| formula | symmetry | theory | remark | formation energy [eV per atom] |
|---|---|---|---|---|
| tetragonal NiCs$_{2}$H$_{4}$ | No. 139 | GGA-PBEsol | - | -0.21 |
| orthorhombic CuAgPdO$_{4}$ | No. 74 | BLYP | doubtful: it includes the strain energy of another functional's geometry | -0.41 |
| tetragonal LiO$_{2}$I | No. 138 | PBEsol+D3 | - | -1.18 |
| Nb6GaSn | #200 | r²SCAN | - | -0.21 |
| NiW3 | Fm-3m | GGA-PBEsol | - | 0.26 |
| rhombohedral Mg$_{3}$Zn$_{2}$S$_{4}$Se | No. 160 | SevenNet-0 (machine-learned potential) | - | -1.12 |
| rhombohedral Al$_{3}$Ga$_{4}$NAs$_{6}$ | No. 160 | MACE-MPA-0 (machine-learned potential) | - | -0.34 |
| orthorhombic TaHf$_{2}$TiO$_{8}$ | No. 21 | r²SCAN | not the ground state | -3.44 |